Simulation summary

compound & case & method & remark & thermochemical reaction threshold ΔE(0 K) [eV] \\
\hline
gas-phase dissociative ionization e⁻ + Se(NMe2)2 → Se(NMe2) + NMe2⁺ + 2 e⁻ & - & ωB97M-V//ωB97X-D3(BJ) & not checked against measurements; a ground state's spin is unsure; the ion is taken intact, though it has a lower isomer & 10.60 \\
the gas-phase dissociative electron attachment e⁻ + nPrCOOH → CH2C(O)OH + C2H5⁻ & parent molecule: butyric acid & ωB97M-V//ωB97X-D3(BJ) & not checked against measurements & 3.86 \\
gas-phase ion-pair formation e⁻ + AlEt2Cl → AlEt2⁺ + Cl⁻ + e⁻ & - & r2SCAN-D4//ωB97X-D3(BJ) & not checked against measurements & 7.78 \\
gas-phase electron-impact dissociative ionization CF3CH2 + e⁻ → CF3CH⁺ (rearranged) + H + 2e⁻ & parent molecule: 2,2,2-trifluoroethyl radical & CCSD(T)//ωB97X-D3(BJ) & not checked against measurements & 12.58 \\
gas-phase dissociative electron attachment e⁻ + Nb(NtBu)Cl → Nb(NtBu)⁻ + Cl & - & PBE0-D3(BJ)//ωB97X-D3(BJ) & not checked against measurements & 3.93 \\
polar dissociation of an isolated PtBr4 molecule to PtBr3⁺ and Br⁻ by electron impact & - & PBE0-D3(BJ)//ωB97X-D3(BJ) & not checked against measurements; a ground state's spin is unsure & 8.06 \\
gas-phase dissociative ionization e⁻ + AlCl(OiPr) → AlCl⁺ + OiPr + 2 e⁻ & - & PBE0-D3(BJ)//ωB97X-D3(BJ) & not checked against measurements & 11.97 \\
dissociative electron attachment to gas-phase MgCl(SH) producing MgCl⁻ and SH & - & CCSD(T)//ωB97X-D3(BJ) & not checked against measurements & 1.96 \\
gas-phase dissociative electron attachment e⁻ + ZrMe → Zr + CH3⁻ & - & ωB97M-V//ωB97X-D3(BJ) & not checked against measurements; a ground state's spin is unsure; an atom's spin-orbit lowering may be too small & 2.55 \\
gas-phase dissociative electron attachment e⁻ + MoO2Me → Mo(O)Me + O⁻ & - & B2GP-PLYP-D3(BJ)//ωB97X-D3(BJ) & not checked against measurements & 5.41 \\
e + HCNH → H + HNC+ + 2e (dissociative ionization, gas phase) & parent molecule: iminomethyl radical & PBE0-D3(BJ)//ωB97X-D3(BJ) & not checked against measurements & 13.52 \\
gas-phase dissociative electron attachment e⁻ + AlH3(OMe2) → AlH2(OMe2) + H⁻ & - & r2SCAN-D4//ωB97X-D3(BJ) & not checked against measurements & 2.88 \\
gas-phase ion-pair formation e⁻ + SnCl3(NHMe) → SnCl2(NHMe)⁺ + Cl⁻ + e⁻ & - & r2SCAN-D4//ωB97X-D3(BJ) & not checked against measurements & 7.83 \\
gas-phase dissociative electron attachment e⁻ + Fe(OH)(Me-amd) → Fe(Me-amd)⁻ + OH & Me-amd: N,N'-dimethylacetamidinato & B2GP-PLYP-D3(BJ)//ωB97X-D3(BJ) & not checked against measurements & 4.47 \\
gas-phase dissociative ionization e⁻ + V(OMe)2 → V(OMe)⁺ + OCH3 + 2 e⁻ & - & r2SCAN-D4//ωB97X-D3(BJ) & not checked against measurements & 11.13 \\
the gas-phase dissociative electron attachment e⁻ + SnH3Et → SnH2Et + H⁻ & - & CCSD(T)//ωB97X-D3(BJ) & not checked against measurements & 2.51 \\
gas-phase dissociative electron attachment e⁻ + ZnEt(OH) → Zn(OH) + C2H5⁻ & - & ωB97M-V//ωB97X-D3(BJ) & not checked against measurements & 3.23 \\
the gas-phase ion-pair formation e⁻ + Ru(EtCp)Et(CO) → Ru(EtCp)Et⁻ + CO⁺ + e⁻ & - & ωB97M-V//ωB97X-D3(BJ) & not checked against measurements & 15.83 \\
gas-phase dissociative attachment (e + TiF2(OH) → OH⁻ + TiF2) & - & ωB97M-V//ωB97X-D3(BJ) & not checked against measurements & 3.42 \\
the gas-phase ion-pair formation e⁻ + ZnEt(NCO) → ZnEt⁺ + NCO⁻ + e⁻ & - & r2SCAN-D4//ωB97X-D3(BJ) & not checked against measurements & 8.15 \\
gas-phase dissociative ionization e⁻ + AsH2(NHMe) → AsH(NHMe)⁺ + H + 2 e⁻ & - & CCSD(T)//ωB97X-D3(BJ) & not checked against measurements & 9.86 \\
polar dissociation of an isolated YOF molecule to YO⁺ and F⁻ by electron impact & - & ωB97M-V//ωB97X-D3(BJ) & not checked against measurements & 8.65 \\
SF3Br⁻ + F dissociation channel of electron attachment to an isolated SF4Br molecule & - & CCSD(T)//ωB97X-D3(BJ) & not checked against measurements; a species has a lower, rearranged form; the neutral has a lower form & -0.99 \\
gas-phase dissociative ionization e⁻ + SnHMe → SnH⁺ + CH3 + 2 e⁻ & - & ωB97M-V//ωB97X-D3(BJ) & not checked against measurements & 9.58 \\
gas-phase dissociative ionization e⁻ + HiPr-fmd → (CH3)2CHNHCHNC(CH3)2 + H⁺ + 2 e⁻ & parent molecule: N,N'-diisopropylformamidine & r2SCAN-D4//ωB97X-D3(BJ) & - & 16.91 \\
polar dissociation of an isolated PtF6 molecule to PtF5⁺ and F⁻ by electron impact & - & r2SCAN-D4//ωB97X-D3(BJ) & not checked against measurements & 11.95 \\
the gas-phase dissociative ionization e⁻ + P(OH)2 → P(OH)⁺ + OH + 2 e⁻ & - & PBE0-D3(BJ)//ωB97X-D3(BJ) & not checked against measurements & 12.52 \\
e + MoF2Cl2 → Cl + MoF2Cl+ + 2e (dissociative ionization, gas phase) & - & B2GP-PLYP-D3(BJ)//ωB97X-D3(BJ) & not checked against measurements & 12.54 \\
the gas-phase dissociative ionization e⁻ + InCl3(PH3) → InCl3 + PH3⁺ + 2 e⁻ & - & CCSD(T)//ωB97X-D3(BJ) & not checked against measurements & 10.50 \\
gas-phase dissociative ionization e⁻ + ZnCl2(thf) → ZnCl2 + THF⁺ + 2 e⁻ & thf: tetrahydrofuran & PBE0-D3(BJ)//ωB97X-D3(BJ) & not checked against measurements & 9.82 \\
gas-phase EI fragmentation pathway V(O)H2 + e⁻ → VH2 + O⁺ + 2e⁻ & - & PBE0-D3(BJ)//ωB97X-D3(BJ) & not checked against measurements & 19.85 \\
HOPHO2⁻ + H dissociation channel of electron attachment to an isolated H3PO3 molecule & parent molecule: phosphonic acid & PBE0-D3(BJ)//ωB97X-D3(BJ) & not checked against measurements & 0.66 \\